Sr8ZnBi5 (space group I-4), neutral Bi vacancy (site 1 of 2), 28-atom cell by PBEsol -> DOS within ~0.4 eV of E_F 0.551 states/eV per atom